Calculated properties

| formula | symmetry | theory | isotropic shear modulus μ (Hill approximation) [GPa] | Hill-averaged Young's modulus [GPa] | ω_max(Γ) of the simulation cell [1/cm] | alloy formation enthalpy from the Pbam parent compounds Cd2SnO4 and Mg2SnO4 [meV per atom] | ν_VRH | longitudinal acoustic velocity (polycrystalline average) [km s⁻¹] |
|---|---|---|---|---|---|---|---|---|
| Sn2Cd3MgO8 | Pm | DFT-PBEsol | 50.26 | 135.5 | 603.1 | 13.76 | 0.348 | 5.519 |